DFT results

wurtzite AlN alloyed with Mg and Zr at 8.33% and 8.33% of the cation sites, respectively, (0001) film at +1% biaxial strain, one quasi-random Al40Mg4Zr4N48 cell, uniform polarization reversal through the layered hexagonal structure; r²SCAN+rVV10; mean anion displacement relative to the cations 1.085 Å; effective charge per anion over the polarization reversal path -3.01 e
hafnium-doped wurtzite AlN (6.25% of the cation sites) with 2.08% compensating cation vacancies, (0001) film at -2% biaxial strain, one quasi-random Al44Hf3N48 cell, uniform polarization reversal through the layered hexagonal structure; r²SCAN+rVV10; mean anion displacement relative to the cations 1.225 Å; effective charge per anion over the polarization reversal path -2.92 e
polar orthorhombic (Pca21) HfO2 with Al on 3.12% of the cation sites and H on 1.56% of the anion sites, stress-free, one quasi-random Hf31AlO63H cell, uniform polarization reversal with the polar and spacer layers swapping roles; r²SCAN+rVV10; mean anion displacement relative to the cations 0.544 Å; effective charge per anion over the polarization reversal path -1.94 e
cation-codoped polar orthorhombic HfO2 containing Sc (6.25% of cation sites) and V (6.25% of cation sites), stress-free, one quasi-random Hf28Sc2V2O64 cell, uniform polarization reversal with the polar and spacer layers swapping roles; r²SCAN+rVV10; mean anion displacement relative to the cations 0.494 Å; effective charge per anion over the polarization reversal path -1.92 e
vacancy-compensated In-doped Pca2₁ HfO2, In on 6.25% of cation sites and vacancies on 1.56% of O sites, (001) film at -2% biaxial strain, one quasi-random Hf30In2O63 cell, uniform polarization reversal through the tetragonal structure; r²SCAN+rVV10; mean anion displacement relative to the cations 0.566 Å; effective charge per anion over the polarization reversal path -2.02 e
Pca2₁ ZrO2:C (1.56% anion-site substitution, 1.56% of O sites vacant for charge compensation), stress-free, Zr32CO62 cell, uniform polarization reversal with the polar and spacer layers swapping roles; r²SCAN+rVV10; mean anion displacement relative to the cations 0.516 Å; effective charge per anion over the polarization reversal path -2.00 e
wurtzite Al0.75Sc0.25N alloyed with Ca and Si at 2.08% and 2.08% of the cation sites, respectively, stress-free, one quasi-random Al34Sc12SiCaN48 cell, uniform polarization reversal through the layered hexagonal structure; r²SCAN+rVV10; mean anion displacement relative to the cations 1.105 Å; effective charge per anion over the polarization reversal path -3.00 e
vacancy-compensated Be-doped Pca2₁ Hf0.5Zr0.5O2, Be on 3.12% of cation sites and vacancies on 1.56% of O sites, (111) film at -2% biaxial strain, one quasi-random Zr16Hf15BeO63 cell, uniform polarization reversal through the tetragonal structure; r²SCAN+rVV10 (remark: the tetragonal structure is distorted); mean anion displacement relative to the cations 0.481 Å; effective charge per anion over the polarization reversal path -1.97 e
wurtzite ZnO with 25% Cd on the cation sublattice, (0001) film at -3% biaxial strain, one quasi-random Zn36Cd12O48 cell, uniform polarization reversal through the layered hexagonal structure; r²SCAN+rVV10; mean anion displacement relative to the cations 1.481 Å; effective charge per anion over the polarization reversal path -1.94 e
vacancy-compensated Lu-doped Pca2₁ HfO2, Lu on 6.25% of cation sites and vacancies on 1.56% of O sites, (111) film at +2% biaxial strain, one quasi-random Hf30Lu2O63 cell, uniform polarization reversal with oxygen crossing the cation planes, through Pbcm; r²SCAN+rVV10; mean anion displacement relative to the cations 0.749 Å; effective charge per anion over the polarization reversal path -2.03 e
cation-codoped polar orthorhombic HfO2 containing La (6.25% of cation sites) and Ta (6.25% of cation sites), (001) film at +2% biaxial strain, one quasi-random Hf28La2Ta2O64 cell, uniform polarization reversal with the polar and spacer layers swapping roles; r²SCAN+rVV10; mean anion displacement relative to the cations 0.507 Å; effective charge per anion over the polarization reversal path -1.87 e
vacancy-compensated Lu-doped Pca2₁ ZrO2, Lu on 6.25% of cation sites and vacancies on 1.56% of O sites, (001) film at -2% biaxial strain, one quasi-random Zr30Lu2O63 cell, uniform polarization reversal with the polar and spacer layers swapping roles; r²SCAN+rVV10; mean anion displacement relative to the cations 0.558 Å; effective charge per anion over the polarization reversal path -2.05 e
ZrO2 in space group Pca2₁ (No. 29), (101) film at +2% biaxial strain, uniform polarization reversal through the tetragonal structure; r²SCAN+rVV10; mean anion displacement relative to the cations 0.528 Å; effective charge per anion over the polarization reversal path -1.95 e
cation-codoped polar orthorhombic HfO2 containing Sr (6.25% of cation sites) and Mo (6.25% of cation sites), stress-free, one quasi-random Hf28Sr2Mo2O64 cell, uniform polarization reversal through the tetragonal structure; r²SCAN+rVV10; mean anion displacement relative to the cations 0.551 Å; effective charge per anion over the polarization reversal path -1.96 e
cation-codoped polar orthorhombic HfO2 containing Y (6.25% of cation sites) and Nb (6.25% of cation sites), (001) film at 0% biaxial strain, one quasi-random Hf28Y2Nb2O64 cell, uniform polarization reversal with the polar and spacer layers swapping roles; r²SCAN+rVV10; mean anion displacement relative to the cations 0.570 Å; effective charge per anion over the polarization reversal path -1.96 e
vacancy-compensated La-doped Pca2₁ HfO2, La on 6.25% of cation sites and vacancies on 1.56% of O sites, (001) film at -3% biaxial strain, one quasi-random Hf30La2O63 cell, uniform polarization reversal with the polar and spacer layers swapping roles; r²SCAN+rVV10; mean anion displacement relative to the cations 0.593 Å; effective charge per anion over the polarization reversal path -2.05 e
wurtzite AlN alloyed with Mg and Ti at 16.7% and 16.7% of the cation sites, respectively, (0001) film at -2% biaxial strain, one quasi-random Al32Mg8Ti8N48 cell, uniform polarization reversal through the layered hexagonal structure; r²SCAN+rVV10; mean anion displacement relative to the cations 1.232 Å; effective charge per anion over the polarization reversal path -2.94 e
wurtzite Al0.67Sc0.33N in which Hf replaces 2.08% of the cations and C replaces 2.08% of the anions, stress-free, one quasi-random Al31Sc16HfCN47 cell, uniform polarization reversal through the layered hexagonal structure; r²SCAN+rVV10; mean anion displacement relative to the cations 0.999 Å; effective charge per anion over the polarization reversal path -3.04 e
polar orthorhombic (Pca21) HfO2 with Sc on 6.25% of the cation sites and compensating vacancies on 1.56% of the O sites, (001) film at +3% biaxial strain, one quasi-random Hf30Sc2O63 cell, uniform polarization reversal with oxygen crossing the cation planes, through Pbcm; r²SCAN+rVV10; mean anion displacement relative to the cations 0.753 Å; effective charge per anion over the polarization reversal path -2.11 e
Pca2₁ HfO2:N (3.12% anion-site substitution, 1.56% of O sites vacant for charge compensation), (001) film at 0% biaxial strain, Hf32O61N2 cell, uniform polarization reversal through the tetragonal structure; r²SCAN+rVV10; mean anion displacement relative to the cations 0.538 Å; effective charge per anion over the polarization reversal path -1.96 e
cation-codoped polar orthorhombic ZrO2 containing Zn (6.25% of cation sites) and W (6.25% of cation sites), stress-free, one quasi-random Zr28Zn2W2O64 cell, uniform polarization reversal with oxygen crossing the cation planes, through Pbcm; r²SCAN+rVV10; mean anion displacement relative to the cations 0.720 Å; effective charge per anion over the polarization reversal path -2.00 e
vacancy-compensated Mg-doped Pca2₁ ZrO2, Mg on 6.25% of cation sites and vacancies on 3.12% of O sites, (001) film at 0% biaxial strain, one quasi-random Zr30Mg2O62 cell, uniform polarization reversal with the polar and spacer layers swapping roles; r²SCAN+rVV10 (remark: the polar phase is strongly distorted); mean anion displacement relative to the cations 0.439 Å; effective charge per anion over the polarization reversal path -1.98 e
vacancy-compensated Er-doped Pca2₁ HfO2, Er on 6.25% of cation sites and vacancies on 1.56% of O sites, (111) film at 0% biaxial strain, one quasi-random Hf30Er2O63 cell, uniform polarization reversal with the polar and spacer layers swapping roles; r²SCAN+rVV10; mean anion displacement relative to the cations 0.543 Å; effective charge per anion over the polarization reversal path -1.95 e